Simulation summary

1. orthorhombic SrY2S3 in Immm, no. 71: r²SCAN wavelength of the reflectance dip 440 nm, reflectance R(λ_dip) 4 %
2. monoclinic Ba2In3Sn2 in C2/m, no. 12: r²SCAN average Bader volume of Ba 29.8 Å^3, average Bader volume of In 31.5 Å^3, average Bader volume of Sn 36.2 Å^3
3. rhombohedral Mg2In3CrS8 in R-3m, no. 166: r²SCAN centroid of the occupied S 3p PDOS (E_VBM = 0) -2.07 eV
4. CdMn7O12 in Im-3: r2SCAN+U DOS(EF) 0.12 per eV per atom
5. trigonal KLiRuCl6 in P-31c, no. 163: r2SCAN+rVV10 ab-plane hole mass 9.5 m0, effective mass of holes in the c direction 17 m0
6. hexagonal Zr3NiIrPdAl3 in P-6, no. 174: r²SCAN ε″ (interband, 0.5 eV) 28, ε″ (interband, 0.75 eV) 23, ε″ (interband, 1 eV) 38, ε″ (interband, 1.25 eV) 42, ε″ (interband, 1.5 eV) 31, ε″ (interband, 2 eV) 26
7. tetragonal Hf10MnSb5 in I422, no. 97: r²SCAN Fermi-level DOS including spin-orbit effects 0.65 per eV per atom
8. tetragonal LaMg2InSn in I4mm, no. 107: r²SCAN ΔEf -0.50 eV/atom
9. monoclinic TiNbO4 in P21/c, no. 14: r2SCAN+U n(Ti 3d) per atom summed over filled states 2.1, centroid of the occupied Ti 3d PDOS (E_VBM = 0) -3.22 eV, n(Nb 4d) per atom summed over filled states 2.5, centroid of the occupied Nb 4d PDOS (E_VBM = 0) -6.22 eV, n(O 2p) per atom summed over filled states 4.9, centroid of the occupied O 2p PDOS (E_VBM = 0) -4.79 eV
10. monoclinic Bi2TiO5 in C2/c, no. 15: r²SCAN calculated Eg (direct) 3.41 eV, calculated E_gap with SO coupling 2.92 eV
11. rhombohedral PbGeO3 in R-3, no. 148: r²SCAN Vzz at the Pb nucleus -26.8 ×10²¹ V/m², ηQ(Pb) 0.49, Vzz at the Ge nucleus -4.42 ×10²¹ V/m², ηQ(Ge) 0.67, Ge quadrupolar coupling magnitude 21.0 MHz, highest ν_NQR(Ge) 3.36 MHz
12. Sc2Re3Al in P63/mmc: r²SCAN cell volume per atom 17.0 Å3/atom
13. rhombohedral K2Pb(SeO4)2 in R-3m, no. 166: r2SCAN shifted to the HSE06 gap + spin-orbit coupling direct absorption edge (α = 1 μm⁻¹) 5.36 eV, calculated blueshift of the absorption onset from the bandgap 0.40 eV, direct absorption edge (α = 10 μm⁻¹) 5.36 eV, direct absorption coefficient at 589 nm 0.00 per μm, theoretical maximum power conversion efficiency of a 0.5 μm thick solar cell from direct absorption 0.0 %
14. Sc3Rh in Immm: r²SCAN Vzz at the Rh nucleus -13.2 ×10²¹ V/m², ηQ(Rh) 0.30
15. La21Mn8C12Bi7 in Fm-3m: r²SCAN ε1 at 633 nm 6.9, ε″(633 nm) 11
16. orthorhombic Ba3YSe4 in Cmmm, no. 65: r2SCAN+rVV10 n(Ba 5p) per atom summed over filled states 6.0, barycentre of the filled part of the Ba 5p band referenced to the Fermi energy -14.39 eV, n(Y 4d) per atom summed over filled states 1.9, n(Se 4p) per atom summed over filled states 5.2, barycentre of the filled part of the Se 4p band referenced to the Fermi energy -3.88 eV